Simulation summary

ωB97M-V/SMD//B3LYP-D4 predicts that the SiH2(SiH3)-SiH3 silicon model cluster at the second transition state of aqueous H2O2 oxidation of its Si-Si bond (4 further explicit waters, etchant at 1 mol/L, multistep oxidation; at this point: Si-O forms, Si-Si breaks and O-O breaks) has a Si-Si Wiberg bond order (bond to the leaving group) of 0.81, an intrinsic atomic orbital charge on the central Si of 0.15 e, an intrinsic atomic orbital charge on the leaving Si of 0.60 e and a Si-O Wiberg bond order (forming bond) of 0.12.